{"compound": "Li3YBi2Se6", "space_group": "C2/m", "method": "r2SCAN shifted to the HSE06 gap with spin–orbit coupling", "refractive index at long wavelengths": 3.18, "electronic permittivity": 10.1, "refractive index at 589 nm": 4.21, "birefringence at long wavelengths": 0.200, "birefringence at 589 nm": 0.667, "onset of direct absorption at 1 per μm [eV]": 1.93}
{"compound": "ZrLuF7", "space_group": "No. 4", "method": "r2SCAN shifted to the HSE06 gap", "refractive index at long wavelengths": 1.49, "electronic permittivity": 2.21, "refractive index at 589 nm": 1.49, "birefringence at long wavelengths": 0.013, "birefringence at 589 nm": 0.014, "Abbe number": 87}
{"compound": "Ti2MnO5", "space_group": "No. 63", "method": "r2SCAN+U shifted to the HSE06 gap", "refractive index at long wavelengths": 2.21, "electronic permittivity": 4.89, "refractive index at 589 nm": 2.32, "birefringence at long wavelengths": 0.146, "birefringence at 589 nm": 0.183, "Abbe number": 13}
{"compound": "CsGaAl2Cl8", "space_group": "R-3", "method": "r2SCAN+rVV10 shifted to the HSE06 gap", "refractive index at long wavelengths": 1.71, "electronic permittivity": 2.94, "refractive index at 589 nm": 1.74, "birefringence at long wavelengths": 0.003, "birefringence at 589 nm": 0.003, "Abbe number": 35}
{"compound": "LiAgCeCl6", "space_group": "P-31c", "method": "r2SCAN+rVV10 shifted to the HSE06 gap", "refractive index at long wavelengths": 2.05, "electronic permittivity": 4.22, "refractive index at 589 nm": 2.36, "birefringence at long wavelengths": 0.005, "birefringence at 589 nm": 0.036, "onset of direct absorption at 1 per μm [eV]": 2.36}
{"compound": "MnCu2O4", "space_group": "No. 141", "method": "r2SCAN+U shifted to the HSE06 gap", "refractive index at long wavelengths": 2.91, "electronic permittivity": 8.45, "refractive index at 589 nm": 4.63, "birefringence at long wavelengths": 0.992, "birefringence at 589 nm": 2.758, "onset of direct absorption at 1 per μm [eV]": 1.51}
{"compound": "UAc2Sr3P6", "space_group": "No. 12", "method": "r2SCAN+rVV10 shifted to the HSE06 gap", "refractive index at long wavelengths": 3.17, "electronic permittivity": 10.0, "refractive index at 589 nm": 3.52, "birefringence at long wavelengths": 0.171, "birefringence at 589 nm": 0.604, "onset of direct absorption at 1 per μm [eV]": 1.46}
{"compound": "NbYO4", "space_group": "No. 141", "method": "r2SCAN shifted to the HSE06 gap", "refractive index at long wavelengths": 1.95, "electronic permittivity": 3.80, "refractive index at 589 nm": 1.98, "birefringence at long wavelengths": 0.140, "birefringence at 589 nm": 0.150, "Abbe number": 40}
{"compound": "Be2Nd2SiO7", "space_group": "No. 113", "method": "r2SCAN shifted to the HSE06 gap", "refractive index at long wavelengths": 1.82, "electronic permittivity": 3.32, "refractive index at 589 nm": 1.84, "birefringence at long wavelengths": 0.028, "birefringence at 589 nm": 0.029, "Abbe number": 60}
{"compound": "CdMgGe2As4", "space_group": "No. 82", "method": "r2SCAN+rVV10 shifted to the HSE06 gap", "refractive index at long wavelengths": 3.33, "electronic permittivity": 11.1, "refractive index at 589 nm": 4.35, "birefringence at long wavelengths": 0.044, "birefringence at 589 nm": 0.293, "onset of direct absorption at 1 per μm [eV]": 1.30}
{"compound": "PtN2Se2", "space_group": "No. 12", "method": "r2SCAN+rVV10 shifted to the HSE06 gap", "refractive index at long wavelengths": 2.91, "electronic permittivity": 8.47, "refractive index at 589 nm": 3.98, "birefringence at long wavelengths": 0.689, "birefringence at 589 nm": 1.578, "onset of direct absorption at 1 per μm [eV]": 2.25}
{"compound": "NbTaAg6Te8", "space_group": "No. 115", "method": "r2SCAN+rVV10 shifted to the HSE06 gap", "refractive index at long wavelengths": 2.80, "electronic permittivity": 7.85, "refractive index at 589 nm": 3.37, "birefringence at long wavelengths": 0.001, "birefringence at 589 nm": 0.008, "onset of direct absorption at 1 per μm [eV]": 2.23}
{"compound": "Na2C6O4Br2·4H2O", "space_group": "No. 2", "method": "r2SCAN+rVV10 shifted to the HSE06 gap", "refractive index at long wavelengths": 1.82, "electronic permittivity": 3.30, "refractive index at 589 nm": 1.93, "birefringence at long wavelengths": 0.496, "birefringence at 589 nm": 0.645, "onset of direct absorption at 1 per μm [eV]": 2.38}
{"compound": "FrAs2", "space_group": "No. 12", "method": "r2SCAN+rVV10 shifted to the HSE06 gap", "refractive index at long wavelengths": 2.78, "electronic permittivity": 7.70, "refractive index at 589 nm": 3.32, "birefringence at long wavelengths": 0.570, "birefringence at 589 nm": 0.831, "onset of direct absorption at 1 per μm [eV]": 1.50}
{"compound": "C18H8Cl4O2", "space_group": "No. 15", "method": "r2SCAN+rVV10 shifted to the HSE06 gap", "refractive index at long wavelengths": 1.82, "electronic permittivity": 3.29, "refractive index at 589 nm": 1.86, "birefringence at long wavelengths": 0.288, "birefringence at 589 nm": 0.325, "Abbe number": 23}
{"compound": "UP4S12", "space_group": "No. 88", "method": "r2SCAN+rVV10 shifted to the HSE06 gap", "refractive index at long wavelengths": 2.25, "electronic permittivity": 5.04, "refractive index at 589 nm": 2.34, "birefringence at long wavelengths": 0.206, "birefringence at 589 nm": 0.247, "onset of direct absorption at 1 per μm [eV]": 2.64}
{"compound": "PbK2RbCl5", "space_group": "No. 71", "method": "r2SCAN+rVV10 shifted to the HSE06 gap", "refractive index at long wavelengths": 1.70, "electronic permittivity": 2.89, "refractive index at 589 nm": 1.75, "birefringence at long wavelengths": 0.073, "birefringence at 589 nm": 0.099, "Abbe number": 21}
{"compound": "HfPtBa2O6", "space_group": "No. 225", "method": "r2SCAN shifted to the HSE06 gap", "refractive index at long wavelengths": 2.20, "electronic permittivity": 4.84, "refractive index at 589 nm": 2.26, "Abbe number": 27, "onset of direct absorption at 1 per μm [eV]": 3.71, "calculated onset above band gap [eV]": 0.26}
{"compound": "BaYCuFeO5", "space_group": "P4mm", "method": "r2SCAN+U shifted to the HSE06 gap", "refractive index at long wavelengths": 2.18, "electronic permittivity": 4.77, "refractive index at 589 nm": 2.31, "birefringence at long wavelengths": 0.243, "birefringence at 589 nm": 0.354, "Abbe number": 10}
{"compound": "SbTeBr", "space_group": "No. 156", "method": "r2SCAN+rVV10 shifted to the HSE06 gap", "refractive index at long wavelengths": 3.39, "electronic permittivity": 11.5, "refractive index at 589 nm": 4.30, "birefringence at long wavelengths": 0.313, "birefringence at 589 nm": 0.989, "onset of direct absorption at 1 per μm [eV]": 1.57}
{"compound": "FePSe", "space_group": "No. 14", "method": "r2SCAN shifted to the HSE06 gap", "refractive index at long wavelengths": 4.32, "electronic permittivity": 18.7, "refractive index at 589 nm": 4.75, "birefringence at long wavelengths": 0.132, "birefringence at 589 nm": 0.774, "onset of direct absorption at 1 per μm [eV]": 1.21}
{"compound": "C26H32Cd2N6O12", "space_group": "No. 2", "method": "r2SCAN+rVV10 shifted to the HSE06 gap", "refractive index at long wavelengths": 1.72, "electronic permittivity": 2.97, "refractive index at 589 nm": 1.76, "birefringence at long wavelengths": 0.290, "birefringence at 589 nm": 0.324, "Abbe number": 27}
{"compound": "WCs2Br4F2", "space_group": "No. 139", "method": "r2SCAN+U+rVV10 shifted to the HSE06 gap", "refractive index at long wavelengths": 1.83, "electronic permittivity": 3.36, "refractive index at 589 nm": 1.89, "birefringence at long wavelengths": 0.124, "birefringence at 589 nm": 0.157, "onset of direct absorption at 1 per μm [eV]": 3.71}
{"compound": "ScBa2Cl7", "space_group": "No. 14", "method": "r2SCAN+rVV10 shifted to the HSE06 gap", "refractive index at long wavelengths": 1.79, "electronic permittivity": 3.22, "refractive index at 589 nm": 1.83, "birefringence at long wavelengths": 0.024, "birefringence at 589 nm": 0.025, "Abbe number": 38}
{"compound": "CrLa2BaO5", "space_group": "No. 71", "method": "r2SCAN+U shifted to the HSE06 gap", "refractive index at long wavelengths": 2.12, "electronic permittivity": 4.47, "refractive index at 589 nm": 2.12, "birefringence at long wavelengths": 0.055, "birefringence at 589 nm": 0.067, "onset of direct absorption at 1 per μm [eV]": 1.45}
{"compound": "Fe2AlO5B", "space_group": "No. 55", "method": "r2SCAN+U shifted to the HSE06 gap", "refractive index at long wavelengths": 1.87, "electronic permittivity": 3.51, "refractive index at 589 nm": 1.91, "birefringence at long wavelengths": 0.072, "birefringence at 589 nm": 0.077, "Abbe number": 34}
{"compound": "In3Rb2", "space_group": "No. 139", "method": "r2SCAN shifted to the HSE06 gap", "refractive index at long wavelengths": 4.31, "electronic permittivity": 18.6, "refractive index at 589 nm": 3.71, "birefringence at long wavelengths": 0.650, "birefringence at 589 nm": 0.021, "onset of direct absorption at 1 per μm [eV]": 0.69}
{"compound": "Y2Te3", "space_group": "C2/c", "method": "r2SCAN+rVV10 shifted to the HSE06 gap", "refractive index at long wavelengths": 2.91, "electronic permittivity": 8.48, "refractive index at 589 nm": 3.71, "birefringence at long wavelengths": 0.042, "birefringence at 589 nm": 0.174, "onset of direct absorption at 1 per μm [eV]": 1.82}
{"compound": "LiOH", "space_group": "No. 129", "method": "r2SCAN+rVV10 shifted to the HSE06 gap", "refractive index at long wavelengths": 1.47, "electronic permittivity": 2.16, "refractive index at 589 nm": 1.48, "birefringence at long wavelengths": 0.018, "birefringence at 589 nm": 0.014, "Abbe number": 60, "experiment": "refractive index 1.464"}
{"compound": "GaTl2K3Br6", "space_group": "No. 12", "method": "r2SCAN+rVV10 shifted to the HSE06 gap", "refractive index at long wavelengths": 1.90, "electronic permittivity": 3.61, "refractive index at 589 nm": 1.96, "birefringence at long wavelengths": 0.004, "birefringence at 589 nm": 0.005, "Abbe number": 20}
{"compound": "CoCuTlCl6", "space_group": "No. 1", "method": "r2SCAN+U+rVV10 shifted to the HSE06 gap", "refractive index at long wavelengths": 2.32, "electronic permittivity": 5.39, "refractive index at 589 nm": 2.04, "birefringence at long wavelengths": 0.130, "birefringence at 589 nm": 0.151, "onset of direct absorption at 1 per μm [eV]": 1.37}
{"compound": "LiScIrSb", "space_group": "F-43m", "method": "r2SCAN shifted to the HSE06 gap", "refractive index at long wavelengths": 3.94, "electronic permittivity": 15.6, "refractive index at 589 nm": 4.70, "onset of direct absorption at 1 per μm [eV]": 1.54, "calculated onset above band gap [eV]": 0.15, "onset of direct absorption at 10 per μm [eV]": 1.61}